Computed values

## LuLiTe2(11-20) surface (space group P-3m1, no. 164), 4.2 Å film
r²SCAN+D3(BJ)-ATM results
electron affinity: 3.8 eV

## ZnHgSeTe(110) surface (space group Pmn2_1, no. 31), 7.7 Å film
HSE06 results
remark: doubtful: this k-mesh is coarse for a metal
electron affinity: 3.9 eV